DFT results

Calculations on CaI6In2Pb (#146) with r2SCAN yield a heat of formation of -1.1 eV atom⁻¹.